{"compound": "In2Al5Sb7", "space_group": "I-4m2", "system": "Si substituting for Al (site 3 of 3), 1 in 10", "method": "r2SCAN meta-GGA", "lattice parameter a [Å]": 4.453, "lattice parameter c [Å]": 43.76, "avg. dopant–NN distance (4 neighbors) [Å]": 2.658, "per-atom volume change ΔV/V_0 [%]": -0.018}
{"compound": "cubic Nb3Ir", "space_group": "Pm-3n", "system": "iridium-site arsenic (As_Ir), 1 in 8", "method": "r2SCAN meta-GGA", "lattice parameter a [Å]": 5.146, "avg. dopant–NN distance (12 neighbors) [Å]": 2.857, "per-atom volume change ΔV/V_0 [%]": -0.264}